First-principles data

Crystal & Space group & System & Method & Remark & Result \\
\hline
SiO2 on Si(001) (model 3) & - & Si atom (bonded to 1 F at 1.59 Å, 1 O at 1.62 Å and 2 Si at 2.33 to 2.36 Å; bonded to the added F; 0.8 Å into the Si from the interface) at a Si dangling bond (backed by two Si and one O) with added F (charge 0; 0.2 Å into the Si from the interface) in a stack & r2SCAN ΔSCF on HSE06 geometries & atoms' shifts narrowly missed their lab check; one small model of the interface; the frozen core made Si's shifts 12% too large in test molecules & Si 2p XPS chemical shift from the mean binding energy inside the defect-free silicon 2.02 eV \\
diamond cubic Si & Fd-3m & Al on Si's site next to N on Si's site, charge 0, atom: Si with 1 N at 1.97 Å and 3 Si at 2.39 to 2.42 Å, 2.0 Å from the defect & HSE06 ΔSCF on r2SCAN geometries & such values missed their lab check; one k-point can split like atoms by about 0.3 eV; the frozen core may make Si's shifts 10 to 20% too large & binding-energy shift of the Si 2p photoemission peak from its position in the defect-free material 1.24 eV \\
SiO$_2$/4H-SiC(11-20) interface & - & Si atom (bonded to 2 O at 1.61 to 1.63 Å and 2 C at 1.89 to 1.92 Å; bonded to the added C; 0.8 Å into the amorphous SiO2 from the interface) at interstitial C (charge 0; 0.8 Å into the amorphous SiO2 from the interface) in a stack & HSE06 ΔSCF & atoms' shifts narrowly missed their lab check; one small model of the interface; atoms move off their sites; the frozen core made Si's shifts 12% too large in test molecules; includes this model's interface dipole & Si 2p binding energy shift with respect to the average in the interior of defect-free 4H-SiC 1.01 eV \\
film of HfO$_2$ on SiO$_2$-covered Si(110) & - & Si atom (bonded to 4 O at 1.60 to 1.64 Å; 2.4 Å into the amorphous SiO2 from the Si/SiO2 interface at the channel's lower face) in a stack & HSE06 ΔSCF & atoms' shifts narrowly missed their lab check; one small model of the interface; the frozen core made Si's shifts 12% too large in test molecules; includes this model's interface dipole & Si 2p core-level shift with respect to the mean binding energy in the silicon interior 3.52 eV \\